AM05 run on CrSc3O6 [R-3, rhombohedral] finished: calculated bandgap energy = 1.7 eV